Calculated properties

At the transition-state theory on r2SCAN+rVV10 (no better than guessing on published processes) level, the initial uptake of tricarbonyl(trimethylenemethane)ruthenium after the inhibitor (dimethylamino)trimethylsilane (100 Pa; a layer with a one-molecule gap in each cell wherever it stays) on bare Ru(0001) surface relative to the AlN(0001) surface with NH2 on three quarters of its outermost Al atoms and NH3 on the remainder (partial pressure of the precursor: 10 Pa) (remark: this method missed its lab check on sticking probabilities; first steps on ideal surfaces, not a film's selectivity; this approach missed its lab check on selectivity; uptake on AlN may be too low; uptake on Ru(0001) may be too high) shows a log10 of the ratio of the uptake rate on Ru(0001) to that on AlN at 150 °C of 19.8, a log10 of the ratio of the uptake rate on Ru(0001) to that on AlN at 250 °C of 16.8 and a log10 of the ratio of the uptake rate on Ru(0001) to that on AlN at 350 °C of 14.6.